Calculated properties

A Zn atom (bonded to 4 O; 2.58 Å from the defect) at an O vacancy (charge +2; the missing O was bonded to 1 In and 2 Zn; nearest metals In at 2.3 Å, Zn at 2.6 Å, Zn at 2.9 Å, Zn at 2.9 Å and Zn at 3.1 Å) in a-In–Ga–Zn–O with cation ratio In:Ga:Zn = 1:3:6 was studied in LAK on r²SCAN geometries (remark: such values missed their lab check; a learned potential made the glass), where its C_Q(⁶⁷Zn) equals 37.1 MHz.
Within r²SCAN, missing O atom near the interface of a HfO2 film on Si(001) (4.2 Å into the amorphous HfO2 from interface 2, the lower (001) face of Si against HfO2, at a site bonded to 3 Hf) (remark: one site in one model; shallow levels aren't counted; the defect moves or rebonds away from this site; a lower structure may be missing) is found to have a charge state stable for all Fermi levels in the Si band gap of 2 e.
Ga-site vanadium in InGaZnO4 (indium gallium zinc oxide) (space group P2/m) (with its cations ordered, net spin 1 μB at charge +1 and 2 μB at charge 0) was studied in HSE06, where its (0/+1) donor level above the valence band equals 2.53 eV and its (0/+1) donor level below the conduction band equals 0.49 eV.
Within ωB97M-V//r²SCAN+rVV10, an inhibitor layer of pentanenitrile (bound by BuCN + H* → C5H10N*) on amorphous HfO2 with 6.7 OH/nm² (1.19 nm² cell) (remark: r2SCAN+rVV10 missed its lab check on layers' densities and losses; one patch of a glass that a learned potential made; this layer may not form) is found to have a θ_sat, until sites run out or further molecules gain over 0.5 eV less than the first of 3.3 molecules per nm².
The band of the bend of OH bonded to two Al (the 2nd highest in wavenumber of 3 such; 2 modes per cell) at the reacting site before the step O-H* + O-HfCl3* → (O)2HfCl2* + HCl (earlier: HfCl4 binds at O-H and loses Cl as HCl) on hydroxylated α-Al2O3(0001), with 15.3 bridging OH per nm² (1.4 nm² cell) was studied in PBEsol (remark: not checked against measurements; rough, from few k-points), where its in-plane IR intensity per cell (x + y) equals 280 km/mol.
the reaction Mo(N(CH3)2)2* + H* → Mo(N(CH3)2)* + HN(CH3)2* on Mo(321) was studied in harmonic transition-state theory on optB88-vdW//rev-vdW-DF2 (remark: the same calculation in rev-vdW-DF2 missed its lab check on barriers; the saddle is only one stage's, and another may be higher; DFT didn't follow the whole path), where its common logarithm of the rate constant of the forward reaction in s⁻¹ per site, at 200 °C and unit coverages equals -4.3, its common logarithm of the rate constant of the forward reaction in s⁻¹ per site, at 300 °C and unit coverages equals -1.3, its common logarithm of the rate constant of the forward reaction in s⁻¹ per site, at 400 °C and unit coverages equals 0.9 and its lg(k_rev/s⁻¹) at 300 °C, site-normalised, unit coverages equals 6.4.
Within harmonic transition-state theory on optB88-vdW//rev-vdW-DF2, CH2N* → HCN* + H* on the Ni/Si-terminated NiSi(010) surface (lattice parameters b < a < c) (remark: the same calculation in rev-vdW-DF2 missed its lab check on barriers) is found to have a log10 of the rate constant of the forward reaction in s⁻¹ at 200 °C of 3.5, a log10 of the rate constant of the forward reaction in s⁻¹ at 300 °C of 5.3, a log10 of the rate constant of the forward reaction in s⁻¹ at 400 °C of 6.5 and a lg(k_rev/s⁻¹) at 300 °C, site-normalised, unit coverages of 4.4.
NMe3 adsorbed on Ru(0001), with a quarter layer of O in hcp hollows (2×2) (coverage 0.99 per nm², intact) was studied in r²SCAN+rVV10, where its surface deformation energy equals 0.12 eV, its E_def(adsorbate) equals 0.09 eV, its interaction energy (E_int) of the distorted fragments, adsorbate and surface equals -1.73 eV and its ΔEc,nl on adsorption (nonlocal dispersion term) equals -0.53 eV.
Within RPBE, Ge diffusion along the Σ5 (310)[001] symmetric tilt grain boundary in fcc Cu (remark: the same calculation in r2SCAN missed its lab check) is found to have a segregation energy from the Cu lattice interior, most stable bulk site as reference (negative = stable segregation) of -0.32 eV.
An O atom (bonded to 1 In, 1 Ga and 1 Zn; 3.24 Å from the defect) at an O vacancy (charge +2; the missing O was bonded to 1 In and 2 Ga; nearest metals Ga at 2.3 Å, In at 2.3 Å, Ga at 2.8 Å, Ga at 3.2 Å and Ga at 3.2 Å) in a-In–Ga–Zn–O with cation ratio In:Ga:Zn = 1:3:2 was studied in LAK on r²SCAN geometries (remark: such values missed their lab check; a learned potential made the glass), where its ¹⁷O quadrupole coupling C_Q (eQV_zz/h) equals 5.68 MHz.
the vapor-phase ligand metathesis of BCl3 with SiH2I2 giving BCl2I and SiH2ClI was studied in PW6B95-D3(BJ)//ωB97X-D3(BJ) (remark: not checked against measurements), where its singlet TS enthalpy relative to isolated reactants (T = 298 K) equals 114.8 kJ mol⁻¹.
A Si dangling bond (backed by three Si, a centre of the Pb family) near the interface of interface between SiO2 and Si(001) in model 2 (1.1 Å into the Si from interface 1, total charge 0, reaction: Si• + H2 → Si-H + H) was studied in RPBE (remark: one path at one site in one model; the released atom ends up bonded, not free; the same calculation in HSE06 missed its lab check), where its ΔEIS vs. DB⁰ + H2(g) equals 0.44 eV, its energy at the top of the minimum-energy path relative to the unreacted neutral dangling bond and isolated H2 equals 1.16 eV and its asymptotic reaction energy (separated reactants to separated products) equals 1.42 eV.
O-site N in alpha-quartz silicon(IV) oxide (charge 0, spin 1/2, about C1 symmetry, nucleus: Si with 3 O at 1.61 to 1.62 Å and 1 N at 1.70 Å, 1.7 Å from the atom with the most spin, mean of 2 alike) was studied in r²SCAN on HSE06 geometries (remark: the isotropic part lacks core polarization), where its isotropic part of the ²⁹Si hyperfine tensor equals 41.2 MHz and its ²⁹Si anisotropic HFCC A_aniso (A∥ = A_iso + 2A_aniso) equals -0.77 MHz.
Within PBE0-D3(BJ), the gas-phase reaction MoCl2(NH2)3 → MoCl2(NH2)2 + NH2 is found to have a d(Mo-N) to the leaving ligand in the reactant of 1.928 Å, a Wiberg-Mayer bond order to the leaving group (total) of 1.05, a k_rel (relaxed force constant) of the bond undergoing dissociation of 345 N/m, a q_Bader(LG), reactant (LG = leaving group) of -0.39 e and a De (frozen fragment geometries) of 339 kJ mol⁻¹.
gaseous BBr3(CO) (name: tribromo(carbonyl)boron) was studied in ωB97X-D3(BJ), where its distance from central B to ligand Br equals 1.975 Å, its B–C distance equals 1.618 Å, its angle between two B–Br bonds equals 115 deg and its angle subtended at B by Br and C equals 103 deg.
Within rev-vdW-DF2//r²SCAN+rVV10, the reaction Zr(NMe2)4 → C8H23N4Zr* + H* (by C-H scission, on the surface's metal atoms; Zr(NMe2)4 = tetrakis(dimethylamido)zirconium) at a full inhibitor layer of aniline (bound by aniline → C6H6N* + ½ H2; 4.5 per nm²) on pristine TiN(100) (1.78 nm² cell) (remark: not checked against measurements; a higher saddle may lie on the way; an unconfirmed saddle; its electronic state is in doubt) is found to have an activation energy from the adsorbed state of 3.17 eV.
Within transition-state theory on rev-vdW-DF2//r²SCAN+rVV10, the reaction Ru(tmm)(CO)3 → Ru(tmm)(CO)2* + CO (Ru(tmm)(CO)3 = tricarbonyl(trimethylenemethane)ruthenium) at a full inhibitor layer of aniline (bound by aniline + OH* → C6H6N* + H2O; 2.3 per nm²) on hydroxylated monoclinic ZrO2(-111), with 4.5 bridging OH per nm² (1.33 nm² cell, gas at 10 Pa) (remark: not checked against measurements; other bonds change too; with estimated vibrations) is found to have a log10 of the net turnover frequency in s⁻¹ at 150 °C, neglecting competing reactions of -18.3, a log10 of the net turnover frequency in s⁻¹ at 250 °C, neglecting competing reactions of -15.0 and a log10 of the net turnover frequency in s⁻¹ at 350 °C, neglecting competing reactions of -12.7.
Within PBE0-D3(BJ)//ωB97X-D3(BJ), the gas-phase dissociative electron attachment e⁻ + Ru(acac)3 → Ru(acac)2⁻ + acac (acac: acetylacetonato) (remark: not checked against measurements) is found to have a reaction threshold energy from thermochemistry at 0 K of 2.09 eV.
the gas-phase reaction Ti(nBu)Cl3 → TiCl3 + nBu was studied in a collision-limit estimate on ωB97M(2)//PBE0-D3(BJ) (remark: not checked against measurements), where its common logarithm of an upper bound on the high-pressure-limit rate constant in s⁻¹ at 200 °C equals -4.3, its common logarithm of an upper bound on the high-pressure-limit rate constant in s⁻¹ at 300 °C equals -0.1 and its common logarithm of an upper bound on the high-pressure-limit rate constant in s⁻¹ at 400 °C equals 2.8.
rutile TiO2 with 2 Ti replaced by Pb and 2 oxygen vacancies in a supercell of 8 formula units (lowest arrangement found, stress-free, space group Cm, the ideal rutile cell's axes a ≤ b, single domain at 0 K and fixed strain) was studied in LDA (remark: the same calculation in r2SCAN+rVV10 missed its lab check; the rutile cell is probably only metastable; the rutile cell is partly reconstructed; the cell is polar, so this may be a frozen ferroelectric's response; undoped rutile TiO2 comes out much too soft), where its b-axis large-signal dielectric constant κ for a ±1 MV/cm field swing equals 60.6, its field-induced polarization at 1 MV/cm along the b axis, for the stiffer field polarity equals 5.23 μC cm⁻², its volumetric capacitive energy density at 1 MV cm⁻¹ along b, for the field sign giving the smaller induced polarization equals 2.60 J/cm³, its induced polarization along b at 1 MV/cm for the field polarity with the larger response equals 5.32 μC cm⁻² and its energy stored per unit volume in a 1 MV/cm field along the softer of the ±b directions equals 2.67 J/cm³.
Cu2TiAl (space group Fm-3m) (r2SCAN structure) was studied in LAK + Boltzmann transport with a constant relaxation time (remark: the same calculation in r2SCAN missed its lab check on Hall coefficients for a constant mean free path), where its ordinary low-field Hall coefficient RH at 295 K (negative for electrons) equals -2.05 ×10⁻¹⁰ m³/C.
β-Ga2O3 (space group C2/m) doped with 1.6×10²¹ cm⁻³ Al (4.17% substitution on the Ga sublattice) (periodic array of neutral dopants, site beside 6 O, at the undoped r2SCAN lattice, site symmetry m, no spin-orbit coupling) was studied in LAK on r²SCAN geometries (remark: not checked against measurements; another form is close in energy, and other methods may prefer it), where its valence-band shift ΔEv relative to the undoped crystal, aligned at the host cores equals 0.020 eV, its unfolded spectral weight of the valence band maximum equals 99 %, its percentage contribution of aluminum to the valence band maximum (VBM) equals 0.0 %, its CBM shift upon doping, with host-core alignment equals 0.042 eV, its spectral weight retained by the conduction band edge equals 100 % and its aluminum character of the conduction band edge equals 1.0 %.
Within ωB97X-D3(BJ), gaseous TMDSO (name: 1,1,3,3-tetramethyldisiloxane) is found to have a ZPE correction of 4.659 eV.
Al-site P in wurtzite aluminium nitride (charge +2, no free-carrier scattering, averaged over directions) was studied in HSE06 (partly with r²SCAN force constants) + T-matrix and Boltzmann transport (remark: the same calculation in r2SCAN missed its lab check on dopants that give free carriers; the defect's scattering is probably a little low), where its κL at room temperature with 1 × 10¹⁷ defects/cm³ equals 340 W/m-K, its lattice thermal conductivity κL (300 K, 1e18 defects/cm³) equals 339 W/m-K, its κ_lat(300 K) at a defect concentration of 1×10¹⁹ cm⁻³ equals 327 W/m-K, its phononic thermal conductivity at room temperature with 1 × 10²⁰ defects per cubic centimeter equals 257 W/m-K and its κph (T = 300 K, n_def = 1 × 10²¹ cm⁻³) equals 137 W/m-K.